fluorinated rutile SnO2(110), with 4.7 terminal F and 4.7 bridging F per nm², surface Sn atom (bonded to 5 O, and to O of the adsorbate; 1.9 Å below the adsorbate-free surface's top heavy atom) beside reacted MoO2Cl2 (turned into Cl2FMoO2 (with F from the slab, on F and Sn)), coverage 0.78 per nm² / PBEsol ΔSCF on r2SCAN+rVV10 geometries (remark: its lab check passed, but had no case like this; its calibration, in a metal, may not carry over; other products may be lower) / Sn 3d5/2 binding energy (referenced to the vacuum level of the adsorbate-free surface, calibrated to one measured line) 494.12 eV